Simulation summary

OH-terminated α-cristobalite SiO₂(101) bearing 4.9 single Si–OH groups per square nanometer, surface O atom (bonded to Si, and to Ga of the adsorbate; accepting an H bond from O; 0.4 Å below the adsorbate-free surface's top heavy atom) beside the adsorbed product of the step O-GaEt2* + O3 → O-GaEt(CH2CH2-OOOH)* (earlier: GaEt3 binds at O-H and loses Et as C2H6), coverage 0.61 × 10¹⁴ cm⁻²
functional: r2SCAN+rVV10
remark: the product may have lower forms
O–Si bond length: 1.60 Å
O(surface)-Ga(adsorbate) bond distance: 1.89 Å
d(H···A) of the H-bond accepted from O: 1.73 Å